Compound & Symmetry & Functional & Result \\
\hline
Cd2SbAt & I-42d & r²SCAN+rVV10 & valence-band hole effective mass within the ab plane 0.55 mₑ; effective mass of holes in the c direction 0.86 mₑ \\
La-Ni-Pt compound La4NiPt & P2_1/m & DFT (r2SCAN) & G-modulus 13.2 GPa; modulus of elasticity in tension 35.7 GPa; Poisson's ratio ν 0.35; density 7.63 g cm⁻³; incompressibility K 36.4 GPa; universal anisotropy index A^U 2.8 \\
Pd2CuAg & P4/mmm & DFT (r2SCAN) & bare conduction-electron plasma energy Ep 6.48 eV; minimum principal-axis bare plasma energy ħω_p,min 6.00 eV; −ε′/ε″ (633 nm) 0.55; solar absorptance of an opaque sample 34 %; daylight transmission at 10 nm thickness 31 %; width of the hyperbolic frequency range 0.00 eV \\
Sc-Hf-Ni compound ScHfNi2 & Fm-3m & DFT (r2SCAN) & interband part of Im ε(ω) at a photon energy of 3 eV 12; interband part of Im ε(ω) at a photon energy of 5 eV 13 \\
Y2Ni3RhP4 & P-4m2 & DFT (r2SCAN) & mean Bader charge on yttrium atoms 1.77 e; mean Bader charge on nickel atoms -0.11 e; mean Bader charge on rhodium atoms -0.48 e; mean Bader charge on phosphorus atoms -0.69 e \\
Mg-Ag-Zn compound Mg3Ag2Zn7 & R-3m & DFT (r2SCAN) & G-modulus 45.3 GPa; modulus of elasticity in tension 115 GPa; Poisson's ratio ν 0.27; density 6.28 g cm⁻³; incompressibility K 81.7 GPa; universal anisotropy index A^U 0.14 \\
Mg-Zn compound Mg6Zn5 & C2/m & DFT (r2SCAN) & Mg–Zn nearest-neighbor distance 2.73 Å; Zn–Zn nearest-neighbor distance 2.76 Å \\
La2GeSi & C2/m & DFT (r2SCAN) & La 5d orbital occupancy per atom 2.2; centre of gravity of the occupied La 5d states with respect to the Fermi energy -1.93 eV; La 4f orbital occupancy per atom 0.1; centre of gravity of the occupied La 4f states with respect to the Fermi energy -1.53 eV; Ge 4s orbital occupancy per atom 1.3; centre of gravity of the occupied Ge 4s states with respect to the Fermi energy -8.36 eV \\
rubidium copper chloride (Rb4Cu3Cl10) & I4/mmm & r²SCAN+rVV10 & saturation magnetization 0.026 T; spin polarization ratio at the Fermi level -22 % \\
bismuth antimonide (BiSb3) & R-3m & r²SCAN+rVV10 & main component Vzz of the EFG tensor at Bi -4.74 ×10²¹ V/m²; quadrupole asymmetry parameter for bismuth 0.00; Bi quadrupolar coupling magnitude 48.3 MHz; highest nuclear quadrupole resonance frequency of bismuth 8.06 MHz; main component Vzz of the EFG tensor at Sb -8.06 ×10²¹ V/m²; quadrupole asymmetry parameter for antimony 0.60 \\
Pd-Zn compound Pd2Zn & P-3m1 & DFT (r2SCAN) & real part of the relative permittivity at 633 nm -5.7; ε2 at 633 nm 17 \\
barium protactinium oxide (BaPa4O10) & I4/mmm & DFT (r2SCAN) & Ba 5p orbital occupancy per atom 5.8; centre of gravity of the occupied Ba 5p states with respect to the Fermi energy -13.11 eV; Pa 6d orbital occupancy per atom 1.5; centre of gravity of the occupied Pa 6d states with respect to the Fermi energy -6.58 eV; Pa 5f orbital occupancy per atom 1.6; centre of gravity of the occupied Pa 5f states with respect to the Fermi energy -3.93 eV \\